According to rev-vdW-DF2, the elementary step Al(C₂H₅)₂* → Al(C₂H₅)* + C₂H₅* on RuAl(110) with mixed Al/Ru termination (remark: this method puts whole depositions too far uphill) has a ΔE of reaction with adsorbates at infinite separation of -0.35 eV.

According to r2SCAN meta-GGA, Pca21 HfO₂ with Se replacing 3.12% of the anions (zero stress, Hf₃₂O₆₂Se₂ supercell, single domain, axis 1 ∥ long axis, axis 3 ∥ P (fluorite reference)) (remark: not checked against measurements) has an elastic stiffness coefficient c11 (Voigt notation) of 370 GPa, an elastic stiffness coefficient c22 (Voigt notation) of 361 GPa, an elastic stiffness coefficient c33 (Voigt notation) of 360 GPa, an elastic stiffness coefficient c23 (Voigt notation) of 127 GPa, an elastic stiffness coefficient c13 (Voigt notation) of 107 GPa and an elastic stiffness coefficient c12 (Voigt notation) of 156 GPa.

At the HSE06 hybrid DFT level, Pt on Al's site in alpha-Al2O3 (R-3c) (charge +2, spin 1/2, about C1 symmetry, nucleus: Pt with 6 O at 1.90 to 1.98 Å, part of the defect and with the most spin) (remark: transition-metal guests' couplings missed their lab check; the orbital term is left out, and may be large) shows a b(¹⁹⁵Pt) (A∥ = a_iso + 2b) of -170 MHz.

At the r²SCAN-D4/SMD//B3LYP-D4 level, the aqueous reaction of OH⁻ and N(CH₃)₄⁺ with Si(OH)₂F-NHSiH₃ (a model cluster for Si3N4) that breaks the Si–N bond (3 more waters included explicitly, 1 mol dm⁻³ etchant with its components already associated, proceeds associatively) (remark: this method missed its lab check; in ωB97M-V/SMD it lies below a neighboring minimum, so is no barrier from that side) shows a G(TS3, H transfer) − G(isolated reactants) at 25 °C of -7.3 kJ mol⁻¹.